NH3 adsorbed on amorphous SiO2 with 4.1 OH per nm², coverage 0.69 per nm², intact by ωB97M-V//r2SCAN+rVV10 (remark: the same calculation in r2SCAN+rVV10 missed its lab check; one small patch, and a learned potential made the glass; the surface is metastable, as it has a lower form) => binding energy to the surface (negative if bound) -0.81 eV
a-InGaZnO$_4$ (cooling rate 3 K/ps), O atom (bonded to 3 Ga at 1.86 to 2.10 Å), quenched sample no. 1, free of defects by DFT-r2SCAN (remark: such values missed their lab check; a learned potential made the glass) => ¹⁷O quadrupole coupling C_Q (eQV_zz/h) 4.79 MHz, asymmetry parameter η of the electric field gradient tensor 0.82
a-HfO$_2$ (6.7 OH/nm²), reaction [C4H9S]* + Hf(MeCp)2Me(OMe) → Me* + [C4H9S]Hf(MeCp)2(OMe) (Hf(MeCp)2Me(OMe) = methoxo(methyl)bis(methylcyclopentadienyl)hafnium) at a full inhibitor layer of butanethiol (bound by BuSH + OH* → C4H9S* + H2O; 3.3 per nm²), less one molecule per cell,, 1.19 nm² periodic slab, gas held at 10 Pa by transition-state theory on r2SCAN+rVV10 (remark: not checked against measurements; one patch of a glass that a learned potential made; with estimated vibrations) => log10 of the net rate per site in s⁻¹ at 150 °C, ignoring competing reactions -14.6, log10 of the net rate per site in s⁻¹ at 250 °C, ignoring competing reactions -11.1, log10 of the net rate per site in s⁻¹ at 350 °C, ignoring competing reactions -9.2
β-Si$_3$N$_4$(0001) with surface group densities of 6.0 nm⁻² for NH$_2$ and 6.0 nm⁻² for NH, etch step (*N)ZrF3 + HF(g) → *NH + ZrF4(g) (HF breaking the last Zr-N back bond; once the site has reacted with 2 HF; Zr in place of the reacting Si atom; the site also has a dative bond to *NH2), cell area 1.50 nm² by HSE06-D3(BJ)//r2SCAN+rVV10 => calculated E$_g$ of the thin slab before reaction, surface states included 4.68 eV, E$_{HOMO}$ (slab, before reaction, vs. vacuum) -5.69 eV, LUMO level of the slab before the etch step (E$_{vac}$ = 0) -1.01 eV, calculated energy gap E$_g$ of the thin slab with its surface states at the transition state 4.89 eV, calculated thin-slab band gap including surface states after the reaction step and removal of any gaseous product 4.17 eV, E$_{HOMO}$ of the reacted slab (E$_{vac}$ = 0, any gas product removed) -4.89 eV
pair of neutral V and Fe atoms in vacuum, lowest state identified, spin-unrestricted SCF by scalar-relativistic r2SCAN => net number of unpaired electrons at 0.2 Å 5, net number of unpaired electrons at 0.25 Å 1, net number of unpaired electrons at 0.3 Å 1, net number of unpaired electrons at 0.35 Å 1, net number of unpaired electrons at 0.4 Å 1, net number of unpaired electrons at 0.45 Å 3
silicon (Si) (space group Fd-3m), [111] tensile test at a constant confining pressure of 4 GPa, other stresses relaxed, stress and strain measured from the hydrostatically compressed state by DFT-r2SCAN => transverse strain perpendicular to the loading direction and to [1-10] at 15% tensile strain -2.1 %, transverse strain perpendicular to the loading direction and to [1-10] at 17.5% tensile strain -2.2 %, transverse strain perpendicular to the loading direction and to [1-10] at 20% tensile strain -2.5 %, transverse strain perpendicular to the loading direction and to [1-10] at 22.5% tensile strain -2.6 %, transverse strain perpendicular to the loading direction and to [1-10] at 25% tensile strain -2.9 %
interstitial Mo in amorphous AlN, for q = +1, averaged over cells with only the lowest-energy site of each counted by DFT-r2SCAN (remark: a learned potential made the glass) => q$_{Bader}$(Mo) 0.85 e, total magnetic moment 2.3 μB
CH3CHCH2 adsorbed on Al/Sc-terminated Al3Sc(111) by rev-vdW-DF2 => minimum bond length from adsorbed-species carbon to surface aluminum 2.13 Å, minimum bond length from adsorbed-species carbon to surface scandium 2.33 Å, minimum bond length from adsorbed-species hydrogen to surface scandium 2.10 Å, maximum C–H bond distance in the adsorbate 1.13 Å, d(C–C) in the adsorbate 1.53 Å
pair of neutral B and Tc atoms in vacuum, energetically most favorable electronic state identified by scalar-relativistic r2SCAN => energy gap between the two lowest electronic configurations found at 0.8 Å 0.70 eV, energy gap between the two lowest electronic configurations found at 0.9 Å 0.59 eV, energy gap between the two lowest electronic configurations found at 1 Å 0.31 eV, energy gap between the two lowest electronic configurations found at 1.1 Å 0.98 eV, energy gap between the two lowest electronic configurations found at 1.2 Å 0.98 eV, energy gap between the two lowest electronic configurations found at 1.5 Å 0.93 eV
NH$_2$OH + Si(NH$_2$)$_3$(NHSiH$_3$) reaction yielding Si(NH$_2$)$_3$(ONH$_2$) + SiH$_3$(NH$_2$) in water, purely implicit solvation in pure water, undissociated molecules at 1 M by PBE0-D3(BJ)/SMD//B3LYP-D4 (remark: checked against only a few measurements) => Δ$_r$G(25 °C) -22.9 kJ mol⁻¹
non-crystalline In–Ga–Zn oxide with [In]:[Ga]:[Zn] = 1:1:4, O atom (bonded to 1 In and 3 Zn; 3.33 Å from the defect) at an O vacancy (charge 0; the missing O was bonded to 1 In, 1 Ga and 1 Zn; nearest metals In at 1.9 Å, Zn at 2.0 Å, Ga at 2.0 Å, Zn at 3.2 Å and Zn at 3.3 Å) by HSE06 on r2SCAN geometries (remark: such values missed their lab check; a learned potential made the glass; it may ionize in a larger cell) => ¹⁷O quadrupole coupling C_Q (eQV_zz/h) -2.05 MHz
rutile TiO$_2$ supercell (8 formula units) containing 1 oxygen vacancy and 2 Sc substituting for Ti, most stable candidate in the search, (101) layer of P1 symmetry locked in plane to the RuO$_2$ lattice, rutile prototype axes by DFT (LDA) (remark: not checked against measurements) => unit-cell edge length a 4.582 Å, unit-cell edge length b 4.433 Å, lattice parameter c 3.047 Å, volume per formula unit 30.87 Å3, maximum lattice angle deviation from 90° 3.2 deg